Simulation summary

MnPd$_3$O$_4$ [Pm$\bar{3}$n]
functional: PBE+U
V/N: 12.0 A^3/atom

Cd$_2$ZnS$_3$ [I$\bar{4}$m2], ε = +3% along [100], all other strain components zero
functional: Stillinger-Weber (force field)
strain energy per atom: 8.118 meV per atom
longitudinal stress in uniaxial tension (+) or compression (−): 3.683 GPa

Pd3Co3GeSi2 [P-6]
functional: MACE-MPA-0 (machine-learned potential)
G$_{VRH}$: 69.45 GPa
isotropic Young's modulus in the Voigt–Reuss–Hill (VRH) scheme: 184.1 GPa
elastic stiffness coefficient c$_{11}$: 253.3 GPa
elastic stiffness coefficient c$_{12}$: 122.7 GPa
elastic stiffness coefficient c$_{13}$: 146.7 GPa
elastic stiffness coefficient c$_{33}$: 241.8 GPa

WTiO$_4$ [Cmmm]
functional: revPBE
V/N: 11.2 A^3/atom

HfSi$_3$C$_4$ [P3m1], under 15 GPa pressure
functional: r2SCAN
calculated band gap: 1.13 eV

In$_3$AlSb$_3$As [Pm], +3.6% uniaxial deformation along [010]
functional: PBE+D3(BJ)
strain energy per atom: 6.528 meV per atom
longitudinal stress in uniaxial tension (+) or compression (−): 1.824 GPa

PtNi3GeSi3 [Pm], +1% biaxial strain in the (001) plane
functional: PBEsol
density of states within about 0.2 eV of the Fermi energy: 0.275 states/eV per atom
strain energy per atom: 2.177 meV per atom
mean in-plane normal stress in the tension-positive convention: 2.594 GPa

FeCoPd$_2$ [Fm$\bar{3}$m]
functional: PBE
density of states within about 0.2 eV of the Fermi energy: 1.449 states/eV per atom
mean Fermi velocity ⟨v$_F$⟩: 2.332 10⁵ m/s
spin polarization near E$_F$: -85.87 %
largest single-site spin moment (m$_{max}$): 3.062 Bohr magnetons